| Crystal | Case | Method | Minimum S–O bond length [Å] | S-O bond length (max) [Å] | S–Ru bond length to the surface [Å] | Height relative to the topmost heavy atom of the surface before adsorption [Å] |
|---|---|---|---|---|---|---|
| Ru(0001), with a quarter layer of O in hcp hollows (2×2) | S atom (bonded to 2 O, and to 2 Ru of the surface) of intact adsorbed SO2, coverage 0.99 per nm² | r2SCAN+rVV10 | 1.45 | 1.54 | 2.28 | 0.7 |